DFT results

| Crystal | System | Functional | Remark | Segregation energy ΔE_seg from a bulk Rh substitutional site (negative if bound) [eV] |
|---|---|---|---|---|
| Ta segregant at the Ti-terminated Rh(111)/TiN(111) coincidence interface | solute on the most compressed Rh site, one per 1.00 nm², 16:13 cell match, 13.9° rotation, TiN strain -0.4% and -0.4% | DFT (r2SCAN) | not checked against measurements; an idealized interface, with no sites tried inside the TiN | 0.36 |